DFT results

Q: What does optB88-vdW//rev-vdW-DF2 give for NH₂_ads → NH_ads + H_ads on aluminum-terminated Ni₂Al₃(10-11) (remark: the same calculation in rev-vdW-DF2 missed its lab check)?
A: The activation barrier from the adsorbed reactant is 1.56 eV.

Task: estimate the r2SCAN+rVV10//rev-vdW-DF2 result for the SiI-elimination step cyclo[CH(SiI)CHCHCHCH]* → (Cp)* + SiI* on a Mo/Si-terminated tetragonal MoSi₂(110) slab (remark: the same calculation in rev-vdW-DF2 missed its lab check; the saddle has no imaginary mode on a rigid slab; the barrier may be too low, as DFT didn't follow the whole path; a much lower path may exist).
Answer: activation barrier from the adsorbed reactant 1.28 eV

Task: estimate the rev-vdW-DF2 result for the reaction (CH3)3CNH2* → CH3C(CH2)(CH3)NH2* + H* on Ru(0001) precovered with 1.3 dmbd per nm² (1.59 nm² cell, dmbd: 2,3-dimethylbutadiene) (remark: this method missed its lab check on clean surfaces' barriers).
Answer: activation barrier from the adsorbed reactant 0.61 eV

Task: estimate the optB88-vdW//rev-vdW-DF2 result for Hf(NH₂)Br* → HfBr* + NH₂* on Hf/N-terminated HfN(100) (remark: the same calculation in rev-vdW-DF2 missed its lab check).
Answer: activation barrier from the adsorbed reactant 1.52 eV

Q: What does rev-vdW-DF2 give for HN(CH₃)₂_ads → N(CH₃)₂_ads + H_ads on aluminum-terminated NiAl(100) (remark: this method missed its lab check)?
A: The activation barrier from the adsorbed reactant is 0.74 eV and the energy of the transition state relative to the gas-phase reactant is -0.67 eV.

Q: What does optB88-vdW//rev-vdW-DF2 give for the reaction Al(Cp)* → Al* + (Cp)* on Al/Cu-terminated η2-CuAl(001) (axes b < c < a) (remark: the same calculation in rev-vdW-DF2 missed its lab check; only an estimate, as no saddle converged)?
A: The activation barrier from the adsorbed reactant is 0.02 eV and the energy of the transition state relative to the gas-phase reactant is -1.32 eV.

Task: estimate the RPBE//rev-vdW-DF2 result for CH₃NC(CH₃)O* → CH₃C(O)NCH₂* + H* on Cu(111).
Answer: activation barrier from the adsorbed reactant 1.66 eV

Q: What does optB88-vdW//rev-vdW-DF2 give for the reaction Co(iPr-amd)* → Co(CH3CH(CH3)NC(CH2)NCH(CH3)CH3)* + H* on Co/Si-terminated CoSi2(110) (iPr-amd: N,N'-diisopropylacetamidinate) (remark: the same calculation in rev-vdW-DF2 missed its lab check; a much lower path may exist)?
A: The activation barrier from the adsorbed reactant is 1.77 eV.